Simulation summary

Within r²SCAN, an O atom (bonded to 3 In and 1 Zn; 3.75 Å from the defect) at an O vacancy (charge +2; the missing O was bonded to 3 In and 1 Zn; nearest metals In at 2.3 Å, Zn at 2.5 Å, In at 2.7 Å, In at 3.2 Å and In at 3.3 Å) in amorphous In-Zn-O with In:Zn = 1:2 (remark: not checked against measurements; a learned potential made the glass; without the cell's charged background, about 0.2 eV higher per unit of positive charge; with the core hole its sign may differ) is found to have an initial-state O 1s binding-energy shift (relative to its element's mean in the defect-free film) of 0.00 eV and an initial-state O 1s binding-energy shift (relative to the same atom without the defect) of 0.19 eV.

Within LAK on r2SCAN geometries, an O atom (bonded to 2 In, 1 Ga and 1 Zn at 1.85 to 2.37 Å) in amorphous 5:1:3 indium-gallium-zinc oxide (defect-free quenched configuration #1) (remark: such values missed their lab check; a learned potential made the glass; the sign means little, as η is near 1) is found to have a quadrupole coupling C_Q of ¹⁷O of -1.05 MHz.